Simulation summary

According to r²SCAN+U, CrMoO7V (P-1) (remark: without scattering by spins) has a BTE-calculated LTC along the a axis at 300 K using r2SCAN+U of 3.03 W/(m·K), a b-axis lattice thermal conductivity κ_l at T = 300 K from Boltzmann transport theory at the r²SCAN+U level of 2.16 W/(m·K), a c-axis lattice thermal conductivity at 300 K from the Boltzmann transport equation with r2SCAN+U of 2.32 W/(m·K), a lattice thermal conductivity along the most conductive direction at 300 K (BTE, r2SCAN+U) of 3.11 W/(m·K) and an average lattice thermal conductivity of the isotopically pure crystal at 300 K (BTE, r2SCAN+U) of 2.51 W/(m·K).

At the HSE06, on the structure from r²SCANh, of the electrons alone, at long wavelengths level, B6CaO18SnSr6 (R-3) shows a n_HSE06 of 1.706 and a HSE06-calculated refractive-index anisotropy Δn of 0.008.

At the r²SCAN, with independent particles level, Nd5Se4Zn (I4/m) shows a film extinction coefficient at 365 nm of 0.98 and a film refractive index at 365 nm of 1.88.

At the DFT-r2SCAN level, Al2O2Sc5 (Imma) shows a volumetric mass density of 3.14 g/cm3, an E_hull (compound itself excluded from the hull) of 104 meV per atom, an E_coh of 5.27 eV atom⁻¹ and a density of states at the Fermi level of 0.60 per eV per atom.